Computed values

According to DFT-r2SCAN, Ba2Fe4OS5 [P21] has a largest atomic magnetic moment of 3.11 μ_B, a magnetisation μ0M of 0.00 T and a magnetic energy difference ΔE = E_other − EFM (lowest-energy other order) of -156.6 meV per magnetic atom.
At the r2SCAN+U level, CsMnO2 [I-42d] shows a largest atomic magnetic moment of 3.38 μ_B, a magnetisation μ0M of 0.62 T, an abs(P(EF)) of 100 % and a magnetic energy difference ΔE = E_other − EFM (lowest-energy other order) of 74 meV per magnetic atom.
At the DFT-r2SCAN level, TiV4GeB2 [I4/mcm] shows a largest atomic magnetic moment of 0.52 μ_B, a magnetisation μ0M of 0.00 T, an abs(P(EF)) of 0.00 % and a magnetic energy difference ΔE = E_other − EFM (lowest-energy other order) of -5 meV per magnetic atom.
According to DFT-r2SCAN, Ti2MnNi3Sb3 [C2] (remark: the magnetic order is undecided) has a largest atomic magnetic moment of 4.09 μ_B, a magnetisation μ0M of 0.36 T, an abs(P(EF)) of 2 % and a magnetic energy difference ΔE = E_other − EFM (lowest-energy other order) of 2 meV per magnetic atom.
At the r2SCAN+rVV10 level, Gd2RhIrB4 [P21/m] (remark: the magnetic order is undecided) shows a largest atomic magnetic moment of 6.98 μ_B, a magnetisation μ0M of 1.61 T, an abs(P(EF)) of 14 % and a magnetic energy difference ΔE = E_other − EFM (lowest-energy other order) of 4 meV per magnetic atom.
According to r2SCAN+U, trititanium pentaoxide (Ti3O5) [Cmcm] has a largest atomic magnetic moment of 0.69 μ_B, a magnetisation μ0M of 0.00 T and a magnetic energy difference ΔE = E_other − EFM (lowest-energy other order) of -3 meV per magnetic atom.
At the r2SCAN+U level, Na2PbNiO4 [C2/m] shows a largest atomic magnetic moment of 1.71 μ_B, a magnetisation μ0M of 0.08 T and a magnetic energy difference ΔE = E_other − EFM (lowest-energy other order) of -13.3 meV per magnetic atom.
According to r2SCAN+U, MgNiP2O7 [Cc] (remark: the magnetic order is undecided) has a largest atomic magnetic moment of 1.72 μ_B, a magnetisation μ0M of 0.20 T and a magnetic energy difference ΔE = E_other − EFM (lowest-energy other order) of -1 meV per magnetic atom.
According to DFT-r2SCAN, TiV3O [P4mm] has a largest atomic magnetic moment of 1.07 μ_B, a magnetisation μ0M of 0.00 T and an abs(P(EF)) of 0.00 %.
At the r2SCAN+U level, YbMg8V3O12 [P-3m1] shows a largest atomic magnetic moment of 2.22 μ_B, a magnetisation μ0M of 0.00 T and a magnetic energy difference ΔE = E_other − EFM (lowest-energy other order) of -225 meV per magnetic atom.
At the r2SCAN+U level, ScMo(BO3)2 [R-3] shows a largest atomic magnetic moment of 1.84 μ_B, a magnetisation μ0M of 0.00 T and a magnetic energy difference ΔE = E_other − EFM (lowest-energy other order) of -4 meV per magnetic atom.
According to DFT-r2SCAN, Fe2AlS4 [Fd-3m] (remark: the magnetic order is undecided) has a largest atomic magnetic moment of 3.63 μ_B, a magnetisation μ0M of 0.00 T and an abs(P(EF)) of 0.00 %.
At the DFT-r2SCAN level, Re3CoO [P-3m1] shows a largest atomic magnetic moment of 1.71 μ_B, a magnetisation μ0M of 0.00 T, an abs(P(EF)) of 0.00 % and a magnetic energy difference ΔE = E_other − EFM (lowest-energy other order) of -21 meV per magnetic atom.
At the DFT-r2SCAN level, GdFeCo [Imma] shows a largest atomic magnetic moment of 7.45 μ_B, a magnetisation μ0M of 0.96 T, an abs(P(EF)) of 54 % and a magnetic energy difference ΔE = E_other − EFM (lowest-energy other order) of -168 meV per magnetic atom.
At the DFT-r2SCAN level, GdCuO2 [P63/mmc] shows a largest atomic magnetic moment of 6.86 μ_B, a magnetisation μ0M of 0.00 T and a magnetic energy difference ΔE = E_other − EFM (lowest-energy other order) of -4 meV per magnetic atom.
According to r2SCAN+U, PbBiFeTiO6 [R3] has a largest atomic magnetic moment of 3.96 μ_B, a magnetisation μ0M of 0.00 T and a magnetic energy difference ΔE = E_other − EFM (lowest-energy other order) of -13 meV per magnetic atom.